Calculated properties

cubic diamond (C), Mg_C–C_i pair, charge -1, spin 1/2, about Cs symmetry, nucleus: C with 3 C at 1.34 to 1.41 Å, part of the defect and with the most spin
functional: r2SCAN on HSE06 geometries
remark: in a test radical the isotropic part was over 25% off the all-electron value
A_iso(¹³C): 135 MHz
dipolar part of the ¹³C hyperfine interaction, (A∥ − A_iso)/2: 82.4 MHz

zinc-blende GaP (F-43m), N on P's site next to a vacancy of P, charge +1, atom: Ga with 1 N at 1.96 Å and 2 P at 2.34 Å, 2.0 Å from the defect
functional: PBEsol ΔSCF on r2SCAN geometries
remark: such values missed their lab check, which had only other elements; one k-point can split like atoms by about 0.3 eV
Ga 2p core-level shift relative to the perfect crystal: 0.98 eV

monoclinic HfO2, point defect Os_Hf, charge +2, spin 1, about C1 symmetry, nucleus: O with 1 Os at 1.97 Å and 2 Hf at 2.12 Å, 1.97 Å from the atom with the most spin
functional: HSE06
¹⁷O HFC principal value Aii (lowest in magnitude): 1.31 MHz
principal component of A(¹⁷O) with the second-largest magnitude: -2.03 MHz
principal component of A(¹⁷O) with the largest absolute value: -12.7 MHz
core spin-polarisation contribution to A_iso(¹⁷O): 2.90 MHz

bare rutile SnO2(110), surface O atom (bonded to 2 Sn, and to Mo of the adsorbate; 0.2 Å above the adsorbate-free surface's top heavy atom) beside reacted MoF6 (split into F5Mo (on O and Sn) and F (on Sn)), coverage 0.78 per nm²
functional: r2SCAN ΔSCF on r2SCAN+rVV10 geometries
remark: its lab check passed, but had no case like this; other products may be lower
O 1s initial-state shift vs. the substrate line: 1.56 eV

gas-phase MoOCl4···SiH3OSiOSiH3 prereaction complex leading to MoO(SiCl(OSiH3)2)Cl3, singlet; second reactant: a molecular model of a twofold Si, which is a silylene; surface modeled: silica
functional: ωB97M-V//ωB97X-D3(BJ)
remark: not checked against measurements
298 K enthalpy referenced to the isolated reactants: -47.2 kJ/mol

BiSbTe3 (P2/m), Pt on Sb's site, an ordered alloy
functional: HSE06
remark: an unsure finite-size correction; spin-orbit coupling matters here, and is left out; less sure for a partly filled d or f shell; this method missed its lab check
(+/-) charge transition level above the VBM: 0.34 eV
(+/-) charge transition level below the CBM: 0.29 eV

polar o-phase (Pca21) ZrO2 (011) film with 8 layers of metal ions and vacuum on both sides, polar axis c, with 1 × (OH⁻ added on the positive face and H⁺ added on the negative face) per 38 Å² cell
functional: HSE06 on r2SCAN+rVV10 geometries
remark: not checked against measurements; the bare film is only metastable; sensitive to the arrangement of H
ΔIP vs. bare film (bulk VBM reference, mean of both surfaces): 0.54 eV

SiH3CH3 adsorbed on the Si-terminated TaSi2(10-12) surface precovered with 11.8 Si atoms/nm², 1.53 nm² cell
functional: RPBE//rev-vdW-DF2
remark: the same calculation in rev-vdW-DF2 missed its lab check on clean surfaces
chemisorption or physisorption energy (negative if bound): 0.24 eV

diffusion of the Cu vacancy along the Σ5 (310)[001] symmetric tilt grain boundary in θ-CuAl2
functional: r2SCAN
remark: not checked against measurements
migration energy along [001]: 1.08 eV
migration energy along [1-30]: 1.98 eV
minimum migration barrier over directions, relative to the bulk value: 0.24 eV
migration barrier in the easiest direction minus the bulk's, plus the segregation energy: -0.01 eV

adsorbate-free Ir(111), surface Ir atom (bonded to 9 Ir, and to N of the adsorbate; 0.1 Å above the adsorbate-free surface's top heavy atom; one of 2 alike) beside the adsorbed product of the step Ti(NMe2)4 → Ti(NMe2)3* + NMe2*, coverage 0.98 per nm²
functional: r2SCAN ΔSCF on r2SCAN+rVV10 geometries
remark: its lab check passed, but had no case like this; the product may have lower forms
Ir 4f7/2 BE (vs. EF, one-point calibration to experiment): 60.53 eV
ΔEB(Ir 4f7/2) relative to the substrate line: -0.28 eV
Ir 4f7/2 initial-state shift vs. the substrate line: -0.33 eV
Ir 4f7/2 core-level shift from the substrate line (final-state part only): 0.05 eV

a-Al2O3 on a-InGaZn4O7, O atom (bonded to 2 Al at 1.81 to 1.92 Å and 2 Zn at 1.98 to 2.17 Å; 3.4 Å from the defect's centre; at the interface) at N on O's site with added H (charge 0; 1.7 Å into the amorphous InGaZn4O7 from the interface) in a stack
functional: r2SCAN ΔSCF on HSE06 geometries
remark: atoms' shifts narrowly missed their lab check; one small model of the interface
O 1s BE shift vs. the same atom without the defect: 0.10 eV

amorphous Ga-Zn-O with Ga:Zn = 1:5, Zn atom (neighbours O at 1.82, 1.87 and 2.02 Å; nearest metal Ga at 2.86 Å; 2.08 Å from the defect) at an O vacancy with one H 2.4 Å away (charge 0; as H on metal; the missing O was bonded to 1 Ga and 3 Zn; the metals nearest to the vacant site are Ga at 1.7 Å, Zn at 2.1 Å, Zn at 2.1 Å, Zn at 2.5 Å and Ga at 3.2 Å)
functional: HSE06 on r2SCAN geometries
remark: not checked against measurements; a learned potential made the glass; the isotropic part lacks core polarization; this form is never the stable one in HSE06
⁶⁷Zn Fermi contact coupling constant: -6.1 MHz
⁶⁷Zn HFC tensor principal value of least magnitude: -0.3 MHz
intermediate-magnitude principal component of the zinc-67 hyperfine interaction: -7.4 MHz
largest-magnitude principal value of the ⁶⁷Zn hyperfine tensor: -10.8 MHz

β-Si3N4(0001) with 6.0 surface NH2 and 6.0 surface NH species per square nanometre, reaction N-H* + HfCl4 → N-HfCl3* + HCl (first ligand exchange), 1.50 nm² cell
functional: r2SCAN+rVV10
remark: this method missed its lab check on barriers; a higher saddle may lie on the way; a lower path may exist
ΔE‡ (from the adsorbed state): 0.90 eV

a-In–Ga–Zn–O with cation ratio In:Ga:Zn = 2:1:2, O atom (neighbours Ga at 1.88 Å (which has 4 O), In at 2.06 Å (5 O), In at 2.30 Å (6 O); 2.24 Å from the defect) at an O vacancy (charge +2; the missing O was bonded to 2 In and 1 Ga; nearest metals Ga at 2.0 Å, In at 2.2 Å, In at 2.5 Å, Ga at 3.3 Å and Zn at 3.6 Å), 1 eV broadening, energy scale calibrated to ZnO's measured peak
functional: r2SCAN with half a core hole
remark: such values missed their lab check; a learned potential made the glass; includes a lasting rearrangement of the glass
O K-edge onset energy (σ = 0.25 Mb): 530.90 eV
normalized first moment of the O K-edge XAS spectrum over 528–548 eV: 538.52 eV
oxygen K-edge absorption peak energy (1st of 6 peaks): 532.4 eV
hν at the 2nd of 6 O K-edge absorption maxima: 534.7 eV
energy position of peak 3 of 6 in the O K-edge absorption spectrum: 537.3 eV
energy position of peak 4 of 6 in the O K-edge X-ray absorption near-edge structure: 540.8 eV

exchange reaction TaH2F3(g) + BH3(g) → TaH3F2(g) + BH2F(g)
functional: ωB97X-D3(BJ)
change in entropy from reactants to products at 298 K and 1 bar: 15.3 J/(mol K)
ZPE contribution to the enthalpy of reaction: 1.5 kJ/mol

amorphous ZnSnO3, reaction Sn-O + H2O → Sn-OH + H-O of one molecule with one Sn-O bond, at one 2.13 Å bond picked as typical, with the attacked Sn bonded to 6 O, and the leaving O to 1 Zn and 2 Sn at angles of 102° and 134° to the bond
functional: r2SCAN+rVV10
remark: a learned potential made the glass; other bonds change too; the molecule falls apart with no barrier; the attacked bond doesn't fully break
ZPVE contribution to the reaction energy ΔEr (w.r.t. the gas-phase reactant and guest-free glass): 0.14 eV